First-principles data

With Boltzmann equation in PBEsol, we obtain for O6Pt3Zn (Cmmm, #65) (temperature: 300) a directionally averaged lattice thermal conductivity κl at 300 K from the phonon BTE with PBEsol force constants of 23.66 W/m-K, a lowest directional κL at 300 K from the PBEsol phonon Boltzmann transport equation of 17.88 W/m-K, a ratio of highest to lowest directional lattice thermal conductivity at 300 K from the Boltzmann transport equation with PBEsol of 1.67, an average fractional linewidth Γ/ω at T = 300 K from the phonon BTE with PBEsol force constants of 0.98 % and a ratio of off-diagonal to total phonon thermal conductivity at 300 K in a PBEsol BTE calculation of 0.87 %.
Calculations on wolframite-type MgMoO4 (P2/c) (temperature: 300, grain: 20) with Boltzmann equation in PBEsol yield a directionally averaged lattice thermal conductivity κl at 300 K from the phonon BTE with PBEsol force constants of 6.12 W/m-K, a lowest directional κL at 300 K from the PBEsol phonon Boltzmann transport equation of 3.99 W/m-K, a ratio of highest to lowest directional lattice thermal conductivity at 300 K from the Boltzmann transport equation with PBEsol of 2.18, an average fractional linewidth Γ/ω at T = 300 K from the phonon BTE with PBEsol force constants of 2.10 %, a ratio of off-diagonal to total phonon thermal conductivity at 300 K in a PBEsol BTE calculation of 7.00 % and a mean phonon thermal conductivity κph at 300 K and 20 nm grain size from the Boltzmann transport equation with PBEsol force constants of 3.47 W/m-K.
With Boltzmann equation in PBEsol, we obtain for MgSb2O4 (P42/mbc) (temperature: 300) a directionally averaged lattice thermal conductivity κl at 300 K from the phonon BTE with PBEsol force constants of 2.23 W/m-K, a lowest directional κL at 300 K from the PBEsol phonon Boltzmann transport equation of 1.82 W/m-K, a ratio of highest to lowest directional lattice thermal conductivity at 300 K from the Boltzmann transport equation with PBEsol of 1.69, an average fractional linewidth Γ/ω at T = 300 K from the phonon BTE with PBEsol force constants of 2.96 % and a ratio of off-diagonal to total phonon thermal conductivity at 300 K in a PBEsol BTE calculation of 15.48 %.